Computed values

Ga5N2P2Sb (11-20) (R3m), 5.5-Å-thick slab
functional: HISS+SOC
remark: doubtful: this k-mesh is coarse for a metal
CBM depth below vacuum: 4.19 eV

Mg2C (Fm-3m), (110) surface, 11.5 Å film
functional: PBEsol
CBM depth below vacuum: 3.50 eV

Rb2PdF3Br (Amm2), (110) surface, 3.6 Å film
functional: r2SCAN
remark: doubtful: the cells may differ in a second way, such as a distortion that only some of them made, so their differences needn't come from the stated change
CBM depth below vacuum: 2.90 eV

Cs2SiH6 (110) (Fm-3m), 5.9-Å-thick slab
functional: LDA
CBM depth below vacuum: 2.19 eV

AlIn2N3 (11-20) (P-3m1), 9.4-Å-thick slab
functional: HSE06
CBM depth below vacuum: 4.68 eV

Ca4GeS5, (100) film, about 9 Å thick (on the ordered crystal's own axes), with Zn for the outermost Ca
functional: r2SCAN
CBM depth below vacuum: 3.09 eV

SnGe2 (I41/amd), (001) surface, 4.5 Å film, hydrogen-capped
functional: HISS
remark: doubtful: this k-mesh is coarse for a metal
CBM depth below vacuum: 2.51 eV

SnPb4S2Se3 (010) (Cm), 6.4-Å-thick slab
functional: HSE06
CBM depth below vacuum: 3.71 eV

Al2In3N4As (11-20) (R3m), 7.0-Å-thick slab
functional: r2SCAN
CBM depth below vacuum: 4.51 eV

SnPdSe4, neutral Se antisite on the Sn site in a sheet, cell size N_atoms = 36
functional: PBEsol
CBM depth below vacuum: 5.04 eV

Zn2HgS3 (010) (Fdd2), 5.9-Å-thick slab
functional: r2SCAN
CBM depth below vacuum: 3.88 eV

GaLaSe2 (110) (Cmcm), 8.2-Å-thick slab
functional: HSE06
remark: doubtful
CBM depth below vacuum: 3.86 eV

ThSrBr6, S-on-Br substitution (next to 2 Th) in a sheet, 1 of 24 replaced
functional: PBEsol
remark: doubtful
CBM depth below vacuum: 6.24 eV

Sn2Se3 (R-3c), (0001) surface, 13.0 Å film
functional: r2SCAN+D3(BJ)
CBM depth below vacuum: 4.68 eV

MnTlCl3 (001) (Pnma), 7.2-Å-thick slab
functional: HSE06
CBM depth below vacuum: 2.62 eV

BeHg4Te5 (Cm), (010) surface, 8.9 Å film
functional: r2SCAN
CBM depth below vacuum: 4.07 eV

CsC2N5 (001) (C2/c), 12.0-Å-thick slab
functional: HSE12
CBM depth below vacuum: 1.44 eV

Bi2O2Se (100) (C2/c), 16.5-Å-thick slab
functional: r2SCAN
CBM depth below vacuum: 2.88 eV

HgRb2GeSe4, (001) film, around 14 Å in thickness, indices relative to the ordered structure's axes, outermost Se exchanged for Te
functional: LDA
remark: doubtful: the cells may differ in a second way, such as a distortion that only some of them made, so their differences needn't come from the stated change
CBM depth below vacuum: 3.98 eV

Mn2CdBr6 (P-31m), sheet, thickness 1 layer
functional: rVV10
CBM depth below vacuum: 4.54 eV

UBi2O6 (P-3m1), (11-20) surface, 7.7 Å film
functional: r2SCAN
CBM depth below vacuum: 3.88 eV

CaGeO3 (11-20) (R-3), 7.7-Å-thick slab
functional: r2SCAN
CBM depth below vacuum: 2.88 eV

La4N2O3 (010) (C2/m), 3.7-Å-thick slab
functional: r2SCAN
CBM depth below vacuum: 1.24 eV

GaKH2 (001) (Cmcm), 13.5-Å-thick slab
functional: HSE06
CBM depth below vacuum: 2.48 eV

Tl5LaTe4 (010) (C2/m), 9.2-Å-thick slab
functional: HSE06
CBM depth below vacuum: 3.01 eV

BiInSb2Te6 (Pm), sheet, 1 layer
functional: r2SCAN+D3(BJ)
remark: doubtful
CBM depth below vacuum: 4.79 eV

Al3InAs2Sb2 (11-20) (P3m1), 6.4-Å-thick slab
functional: PBEsol
CBM depth below vacuum: 4.51 eV

NbLuO4 (001) (C2/m), 20.2-Å-thick slab
functional: HSE06
CBM depth below vacuum: 3.86 eV

TlAuS2 (100) (P4/mbm), 3.7-Å-thick slab
functional: r2SCAN
CBM depth below vacuum: 4.64 eV

Hf2CN4 (P-3m1), (10-11) surface, 14.2 Å film
functional: PBEsol
CBM depth below vacuum: 2.98 eV

Mg2SrO3 (100) (Immm), 10.0-Å-thick slab
functional: r2SCAN
CBM depth below vacuum: 1.76 eV

TiZrHf2S8 (Pm), sheet, 2 ML
functional: HSE06+D3
CBM depth below vacuum: 5.31 eV